Task: estimate the harmonic transition-state theory on r2SCAN+rVV10//rev-vdW-DF2 result for Ni(tmeda)Cl2(ads) + Al(CH3)2(ads) → Ni(tmeda)Cl(ads) + Al(CH3)2Cl(ads) on Ni2Al3(10-11) with Al termination (tmeda: tetramethylethylenediamine) (remark: the same calculation in rev-vdW-DF2 missed its lab check on barriers; a lower path, on which other bonds change too, may exist; a much lower path may exist).
Answer: log10(kf/s⁻¹) at 200 °C, per site at unit coverages -2.6, log10(kf/s⁻¹) at 300 °C, per site at unit coverages 0.1, log10(kf/s⁻¹) at 400 °C, per site at unit coverages 2.1 and log₁₀(k_−1/s⁻¹), reverse step, per site with θ = 1 for each reacting adsorbate, T = 300 °C -3.7

Q: What does RPBE-D3//r2SCAN+rVV10 give for C2H6 adsorbed on the hydroxylated monoclinic HfO2 (001) surface (7.6 bridging OH/nm²) (coverage 0.95 per nm², intact) (remark: not checked against measurements)?
A: The ΔE_ads (negative means binding) is -0.32 eV.

Task: estimate the r2SCAN-D4//ωB97X-D3(BJ) result for the gas-phase ligand exchange Rh(Me-amd)(CO)2 + AlCl3 → RhCl(CO)2 + Al(Me-amd)Cl2 (Me-amd: N,N'-dimethylacetamidinate) (remark: not checked against measurements).
Answer: 298 K reaction enthalpy -17.2 kJ mol⁻¹

Q: What does optB88-vdW//rev-vdW-DF2 give for SiH2I2* → SiH2I* + I* on Si-terminated RhSi(011) (MnP type, b < a < c) with 8.8 Cl nm⁻² preadsorbed (1.58 nm² cell) (remark: the same calculation in rev-vdW-DF2 missed its lab check on clean surfaces' barriers; a lower path may have been missed)?
A: The activation barrier relative to the adsorbed reactant is 0.83 eV and the reverse barrier referenced to the products adsorbed separately is 1.70 eV.

Task: estimate the r2SCAN+rVV10 result for a single Ta adatom at an A step (with a square microfacet) of Hf(0001) (remark: this method missed its lab check on metal adatoms; the program warned about an electronic state; functionals disagree on its spin; the slab's magnetism may be an artefact).
Answer: adatom adsorption energy at the lower step edge, referenced to the isolated atom (negative if bound) -6.870 eV

Q: What does r2SCAN-D4//ωB97X-D3(BJ) give for the dissociative attachment process e + MgH(NiPr2) → H⁻ + Mg(NiPr2) in the gas phase (remark: not checked against measurements)?
A: The minimum energy thermochemically required for the reaction at 0 K is 2.20 eV.

Task: estimate the DFT-r2SCAN result for interstitial F diffusion in hexagonal pentatitanium trisilicide (P63/mcm) (at the highest saddle for diffusion along [001], F next to 3 Ti) (remark: rough, from a coarse k-mesh).
Answer: relaxation volume ΔV_rel 9.6 Å^3

Q: What does r2SCAN+rVV10 give for the band of the rock of NH2 bonded to Ga and Hf (one mode per cell) at the reacting site after the step N-H* + HfCl4 → N-HfCl3* + HCl on GaN(10-10) slab with a single H adsorbed on every top-layer N and a single NH2 on every top-layer Ga (1.0 nm² cell) (remark: the product may have lower forms)?
A: The harm. freq. is 594 cm-1 and the harmonic frequency of the deuterated isotopologue (D replacing H) is 462 cm-1.

Q: What does DFT-r2SCAN give for an O atom (bonded to 1 In and 3 Zn; 2.94 Å from the defect) at an O vacancy with one H 4.1 Å away (charge -1; as H on metal; the missing O was bonded to 2 In and 2 Zn; the metals nearest to the vacant site are Zn at 1.6 Å, In at 1.8 Å, In at 2.5 Å, In at 3.1 Å and Zn at 3.3 Å) in amorphous InZnO_x (In/Zn = 1/1) (remark: not checked against measurements; a learned potential made the glass; metals trap two of the electrons, and in HSE06 such forms are almost never as stable as charge +1; without the cell's charged background, about 0.2 eV higher per unit of positive charge; with the core hole its sign may differ)?
A: The initial-state ΔBE(O 1s) vs. the O mean in the defect-free film is 0.38 eV and the O 1s binding energy shift in the initial-state approximation, relative to the same atom without the defect is 0.05 eV.

Task: estimate the transition-state theory on PBEsol result for a single Sb adatom at an A step (with a square microfacet) of Rh(111) (remark: the same calculation in r2SCAN+rVV10 missed its lab check on barriers).
Answer: edge-diffusion jump rate per path along the base of the step at 25 °C 860 s⁻¹, edge-diffusion jump rate per path along the base of the step at 100 °C 71000 s⁻¹, edge-diffusion jump rate per path along the base of the step at 250 °C 1.1e+07 s⁻¹ and edge-diffusion jump rate per path along the base of the step at 400 °C 1.7e+08 s⁻¹

Q: What does optB88-vdW on rev-vdW-DF2 geometries give for an ordered monolayer of the silanetriol C12H25F3O3Si (O-H* + R-Si(OH)3 → O-Si(OH)2R* + H2O, R = 12,12,12-trifluorododecyl) on β-Si3N4(0001) surface bearing 6.0 OH and 6.0 NH per square nanometer (remark: not checked against measurements; the silanes aren't cross-linked; the uncoated surface has a lower, rebuilt form; a small difference, which magnifies errors)?
A: The energy change per molecule added on taking the packing density from 2.00 to 4.00 per nm² (negative if energy is released) is -1.0 eV.

Task: estimate the LC-ωPBE-D3(BJ)/SMD//B3LYP-D4 result for the conversion of HF and Si(OH)3(CF3) to CHF3 and SiF(OH)3 in an aqueous medium (undissociated molecules at 1 mol/L in pure water, no explicit solvent) (remark: checked against only a few measurements; the continuum hydrates HF too weakly).
Answer: free energy of reaction ΔGr (T = 25 °C) -167.4 kJ mol⁻¹